Calculated properties

Al(N(CH3)2)3 adsorbed on Al/Ru-terminated RuAl(110)
functional: rev-vdW-DF2
remark: this method missed its lab check
Ead (negative = bound): -2.96 eV
formation energy taking Al(s), CH4(g), NH3(g) and H2(g) as the reference states: 2.01 eV

gaseous CH3CF3, name: 1,1,1-trifluoroethane
functional: binary-encounter-Bethe (BEB) theory on G0W0 levels//ωB97X-D3(BJ)
remark: not checked against measurements
electron energy at the peak of the ionisation cross section: 108 eV

InAlP2 (P-4m2), Ni on Al's site
functional: r2SCAN
remark: this charge state isn't settled
Bader charge on Ni for defect charge state q = +1: 0.37 e

inter-triangle Si-O bond of SiF-O at a corner of prism Si6O9 (other corners H, modelling SiO2), cleaved by HF in water, associative pathway, 3 additional explicit waters, etchant concentration 1 mol/L
functional: r2SCAN-D4/SMD//B3LYP-D4
remark: this method missed its lab check
overall free-energy barrier ΔG‡ (25 °C, largest climb from the reactants or any earlier minimum): 46.2 kJ mol⁻¹
lg(k/s⁻¹) per bond from Eyring theory at 25 °C and c(etchant) = 1 mol/L: 4.7

otherwise clean Ge(001)-2×1, reaction SiCl2* → SiCl* + Cl* (decomposition of an adsorbed fragment; the group's Cl moves to a surface Ge atom that is two bonds from its site) bridging the two atoms of one dimer (Ge and Ge), 2.56 nm² cell
functional: transition-state theory on rev-vdW-DF2//r2SCAN+rVV10
remark: r2SCAN+rVV10 missed its lab check on barriers
decadic logarithm of the kinetic constant for passing over the barrier, k in s⁻¹, at 300 °C: 6.8
decadic logarithm of the kinetic constant for passing over the barrier, k in s⁻¹, at 400 °C: 7.7
decadic logarithm of the kinetic constant for passing over the barrier, k in s⁻¹, at 500 °C: 8.3

amorphous form of ZrF4, reaction Zr(NH3)* + NH3(g) → Zr(NH3)2* at a top Zr atom (originally bonded to 6 F), cell area 1.39 nm²
functional: RPBE//r2SCAN+rVV10
remark: not checked against measurements; one site of one small amorphous model
reaction energy of the ligand's uptake: -0.63 eV

amorphous InGaO_x (In/Ga = 2/1), O atom (of a hydroxyl; neighbours In at 2.15 Å (which has 5 O), In at 2.20 Å (6 O), In at 2.25 Å (6 O); H at 0.986 Å; 0.99 Å from the defect) at interstitial H (charge +1; as a hydroxyl; nearest metals In at 2.5 Å, In at 2.7 Å, Ga at 2.7 Å, In at 2.7 Å and In at 2.9 Å)
functional: HSE06 ΔSCF on r2SCAN geometries
remark: a learned potential made the glass; without the cell's charged background, about 0.2 eV higher per unit of positive charge
core-electron binding energy shift ΔCEBE of O 1s from the O mean in the defect-free film: 1.88 eV

antimonselite (Sb2Se3), molybdenum in an interstitial position (Mo_i)
functional: r2SCAN+rVV10
Bader charge on Mo for defect charge state q = -4: 0.58 e